DFT results

According to r2SCAN meta-GGA, lanthanum–gallium co-doped tetragonal Hf0.5Zr0.5O2 (P42/nmc), on 3.12% and 3.12% of cation sites respectively, with 1.56% of O sites vacant as compensation (no applied stress, one SQS realization with cell contents Hf15Zr15LaGaO63) (remark: the same calculation in r2SCAN+rVV10 missed its lab check) has an energy relative to the polar Pca21 phase of 12.6 meV per formula unit.
At the HSE06 on r2SCAN+rVV10 geometries level, Pbcn-phase Hf0.25Zr0.75O2 (no applied stress, one SQS realization with cell contents Zr24Hf8O64) (remark: not checked against measurements) shows an energy relative to the polar Pca21 phase of 31.9 meV per formula unit.
According to GGA-PBEsol, Zr-doped monoclinic HfO2 (space group P21/c), 50% of cation sites, with the dopants filling adjacent cation planes one after another normal to the b axis of the polar phase (σ = 0, Hf16Zr16O64 supercell) (remark: not checked against measurements) has an energy relative to the polar Pca21 phase of -56.2 meV per formula unit.
According to r2SCAN meta-GGA, Hf0.5Zr0.5O2:Sm (18.8 cat%) in the monoclinic P21/c phase with compensating V_O on 4.69% of sites (no applied stress, one SQS realization with cell contents Hf13Zr13Sm6O61) (remark: not checked against measurements; the polar phase is strongly distorted; a more distorted form of the stress-free polar phase is lower) has an energy relative to the polar Pca21 phase of -18.7 meV per formula unit.
According to DFT-LDA, HfO2:Co (6.25 cat%) in the monoclinic P21/c phase with compensating V_O on 3.12% of sites (no applied stress, one SQS realization with cell contents Hf30Co2O62) (remark: not checked against measurements) has an energy relative to the polar Pca21 phase of -55.9 meV per formula unit.
At the DFT-LDA level, monoclinic (P21/c) HfO2 with Sm on 12.5% of the cation sites and compensating vacancies on 3.12% of the O sites (stress-free, one quasi-random Hf28Sm4O62 cell) (remark: not checked against measurements) shows an energy relative to the polar Pca21 phase of -15.8 meV per formula unit.
At the HSE06 on r2SCAN+rVV10 geometries level, P42/nmc Sr:ZrO2 (6.25% Sr on the cation sublattice, 3.12% compensating V_O on the O sublattice, dopants filling adjacent (010) cation planes in sequence, indexed in the polar-phase cell) (σ = 0, Zr30Sr2O62 supercell) (remark: the same calculation in r2SCAN+rVV10 missed its lab check) shows an energy relative to the polar Pca21 phase of -16.6 meV per formula unit.
At the DFT-LDA level, P21/c ZrO2 co-doped with 3.12% Gd and 3.12% Sc on the cation sublattice, charge-compensated by vacancies on 1.56% of O sites (no applied stress, one SQS realization with cell contents Zr30GdScO63) (remark: not checked against measurements) shows an energy relative to the polar Pca21 phase of -34.2 meV per formula unit.
At the HSE06 on r2SCAN+rVV10 geometries level, antipolar orthorhombic (Pbca) Hf0.5Zr0.5O2 doped with 12.5 cat.% Sn (no applied stress, one SQS realization with cell contents Hf14Zr14Sn4O64) (remark: not checked against measurements) shows an energy relative to the polar Pca21 phase of -3.2 meV per formula unit.
At the HSE06 on r2SCAN+rVV10 geometries level, monoclinic (P21/c) Hf0.5Zr0.5O2 with Al on 12.5% of the cation sites and F on 6.25% of the anion sites (stress-free, one quasi-random Hf14Zr14Al4O60F4 cell) (remark: not checked against measurements; a more distorted form of the stress-free polar phase is lower) shows an energy relative to the polar Pca21 phase of -69.3 meV per formula unit.
At the DFT-LDA level, orthorhombic Pbca (antipolar) Hf0.5Zr0.5O2 doped with Sc at a 6.25% cation-site fraction and O-deficient through 1.56% compensating and 3.12% uncompensated O-site vacancies (no applied stress, one SQS realization with cell contents Hf15Zr15Sc2O61) (remark: not checked against measurements) shows an energy relative to the polar Pca21 phase of -13.3 meV per formula unit.
At the r2SCAN meta-GGA level, tetragonal P42/nmc Hf0.5Zr0.5O2 with Zn substituting 3.12% of the cation sites and charge-compensating vacancies on 1.56% of the O sites (no applied stress, one SQS realization with cell contents Zr16Hf15ZnO63) (remark: the same calculation in r2SCAN+rVV10 missed its lab check) shows an energy relative to the polar Pca21 phase of 36.3 meV per formula unit.
At the r2SCAN meta-GGA level, gallium and niobium co-doped o-Hf0.5Zr0.5O2 (Pbcn), dopant contents 12.5% Ga and 12.5% Nb of cation sites (no applied stress, one SQS realization with cell contents Hf12Zr12Ga4Nb4O64) (remark: not checked against measurements) shows an energy relative to the polar Pca21 phase of -7.4 meV per formula unit.
According to r2SCAN meta-GGA, antipolar orthorhombic (Pbca) Hf0.5Zr0.5O2 with N on 6.25% of the anion sites and compensating vacancies on 3.12% of the O sites (stress-free, one quasi-random Hf16Zr16O58N4 cell) (remark: not checked against measurements) has an energy relative to the polar Pca21 phase of 6.8 meV per formula unit.
At the r2SCAN meta-GGA level, gadolinium–germanium co-doped tetragonal HfO2 (P42/nmc), on 12.5% and 6.25% of cation sites respectively, with 3.12% of O sites vacant as compensation (no applied stress, one SQS realization with cell contents Hf26Gd4Ge2O62) (remark: the same calculation in r2SCAN+rVV10 missed its lab check; the tetragonal cell is distorted, and is tetragonal only on average) shows an energy relative to the polar Pca21 phase of -35.6 meV per formula unit.
At the r2SCAN meta-GGA level, P21/c-phase ZrO2 doped with silicon (3.12% of cations) and containing uncompensated oxygen vacancies (3.12% of oxygen sites) (no applied stress, one SQS realization with cell contents Zr31SiO62) (remark: not checked against measurements) shows an energy relative to the polar Pca21 phase of -47.6 meV per formula unit.